{"compound": "HgS", "space_group": "C2", "method": "r²SCAN+D3(BJ)", "lattice constant a [Å]": 7.238, "lattice constant b [Å]": 4.180, "lattice constant c [Å]": 9.549, "density [g/cm³]": 8.024, "mean distance to the nearest neighbour [Å]": 2.380, "mean distance from S to its 2 nearest neighbours [Å]": 2.380, "measured": "HgS (cinnabar, P3121): density = 8.19 g/cm³"}
{"compound": "InAl3NSb3", "space_group": "R3m", "method": "r²SCAN", "formation energy [eV/atom]": -0.18}